Computed values

## CuAgS2 (space group P21/c, monoclinic)
PBEsol+D3(BJ) results
density of states within about 0.2 eV of the Fermi level: 0.383 states/eV per atom

## HfCr2 (space group P63/mmc)
r²SCAN+rVV10 results
remark: doubtful: it includes the strain energy of another functional's geometry
formation energy: 0.10 eV per atom

## In2SSe2 (space group Cm, monoclinic)
PBE+D3(BJ) results
lattice constant a: 19.80 Å
lattice constant b: 3.883 Å
lattice constant c: 6.907 Å
density: 5.585 g/cm³
mean distance to the nearest neighbour: 2.587 Å
β of the conventional cell: 110.0 °

## zirconium silicon telluride (space group P4/nmm, tetragonal), neutral interstitial tellurium, relative to the pure elements, supercell of 24 atoms
DFT-PBE results
remark: doubtful: it includes the strain energy of another functional's geometry
formation energy: 5.08 eV

## Ga2PbGeTe2 (space group C2/m, monoclinic)
rev-vdW-DF2 results
formation energy: -0.09 eV per atom

## In3Se2S (space group Cm), sheet, 2 layers
rev-vdW-DF2 results
remark: doubtful
ionization potential: 6.05 eV

## Pt2GeSi(100) (space group Pmn21, orthorhombic), d_slab = 5.5 Å
DFT-PBE results
density of states within about 0.2 eV of the Fermi level: 0.451 states/eV per atom

## rock-salt lithium hydride(001), d_slab = 22.1 Å
revPBE results
calculated smallest direct gap: 2.830 eV

## Cd3Sc (space group P63/mmc, hexagonal), neutral interstitial cadmium, 24-atom supercell
DFT-r2SCAN results
largest shift of a host atom: 2.081 Å

## SiC3 (space group P-4m2, tetragonal)
revPBE results
volume: 8.2 Å³ per atom

## Fe8CN (space group Fm-3m, cubic), neutral carbon-on-nitrogen antisite, 40-atom supercell
DFT-PBE results
mean outward shift of the defect site's first shell of neighbours: -0.001 Å
largest shift of a host atom: 0.021 Å

## B-tantalum pentoxide(001), d_slab = 10.7 Å
DFT-r2SCAN results
surface energy: 1.76 J/m²

## CdMgSe2 (space group P3m1, trigonal), phosphorus substituting for selenium (next to 1 Cd and 3 Mg), with 25% phosphorus
DFT (LDA) results
remark: doubtful
net spin moment of the cell: 0.001 μB
largest spin moment on one atom: 0.000 μB

## NbTi2N3(110) (space group I4/mmm, tetragonal), d_slab = 8.6 Å
DFT-PBEsol results
work function: 3.00 eV

## wurtzite aluminum phosphide (space group P63mc, hexagonal)
LAK results
remark: doubtful: it includes the strain energy of another functional's geometry
formation energy: -0.75 eV per atom
lab value: AlP (F-43m): formation enthalpy = -166.5 kJ/mol (single crystal, 298 K)

## ZnSnTe2 (space group R3m, rhombohedral), nanosheet, 2L
DFT (LDA) results
mean electron effective mass: 0.33 electron masses